Computed values

With r²SCAN, we obtain for Na9Cr5O10 (P-3m1) (wavelength: 633, thickness: 10) a minimum plasma energy over polarizations of 0.00 eV, a principal plasma energy ratio ħω_p,mid/ħω_p,max of 0.99, a transparency bandwidth above the lowest plasmon energy of 1.08 eV, a R(633 nm) of 39 %, a −Re(ε)/Im(ε) at a wavelength of 633 nm of 0.00 and a color coordinate L* of 44. Calculations on a (21-30) slab of Cu3Sn2Sb (P63/mmc) with r²SCAN+rVV10 yield a surface energy σ of 0.9 J/m^2.